First-principles data

[EAM (force field)] W6CoCu (Pm-3): arithmetic mean of the Voigt and Reuss shear moduli = 117.0 GPa, VRH-averaged elastic modulus E = 305.4 GPa, elastic constant C11 = 506.7 GPa, elastic constant C12 = 138.5 GPa, elastic constant C44 = 85.68 GPa, Poisson's ratio (Voigt–Reuss–Hill average) = 0.305
[PET-MAD-S 1.6+D3(BJ) (machine-learned potential)] lead strontium titanium oxide (PbSrTi₂O₆) (Fm3̄m, #225), +2% uniaxial strain along [001], other dimensions held: E_strain = 4.503 meV/atom, longitudinal stress in uniaxial tension (+) or compression (−) = 5.853 GPa
[SevenNet-0 (machine-learned potential)] NbMoPt₆ intermetallic (P6̄m2, #187): average volume per atom = 16 Å³ per atom
[PBE] Sm₂Mn₂Pb intermetallic (P4/mbm, #127): average volume per atom = 24 Å³ per atom